Simulation summary

compound & case & functional & remark & result \\
\hline
acetic acid adsorbed on fluorinated β-Ga2O3(010), with 2.9 terminal F and 8.7 bridging F per nm² & 0.73 intact molecules per nm² & r2SCAN+rVV10 & the surface is metastable, as it has a lower form & shortest bond from adsorbate O to surface Ga 1.97 Å; shortest hydrogen bond (O-H···F, from the adsorbate's H to the acceptor) 1.63 Å; largest change in C-O bond length on adsorption -0.060 Å; largest change in O-H bond length on adsorption 0.026 Å; largest change in C-C bond length on adsorption -0.015 Å \\
H2O adsorbed on the clean GaN(10-10) surface & coverage 1.01 per nm², reacted: split into OH (on Ga) and H (on N), 1 O-H bond opened & r2SCAN+rVV10 & - & shortest bond from adsorbate O to surface Ga 1.80 Å; shortest bond from adsorbate H to surface N 1.02 Å \\
H2O adsorbed on the clean In0.5Ga0.5As(110) surface & 0.69 intact molecules per nm² & r2SCAN+rVV10 & the alloy is an ordered stand-in & shortest bond from adsorbate O to surface Ga 2.14 Å; largest change in O-H bond length on adsorption 0.021 Å \\